{"compound": "gas-phase dissociative electron attachment e⁻ + GeMe2(SiH3) → GeMe(SiH3)⁻ + CH3", "method": "CCSD(T)//ωB97X-D3(BJ)", "remark": "not checked against measurements", "thermochemical threshold energy at 0 K [eV]": 0.94}
{"compound": "gas-phase dissociative ionization e⁻ + Sn(OMe) → Sn⁺ + OCH3 + 2 e⁻", "method": "CCSD(T)//ωB97X-D3(BJ)", "remark": "not checked against measurements", "thermochemical threshold energy at 0 K [eV]": 10.31}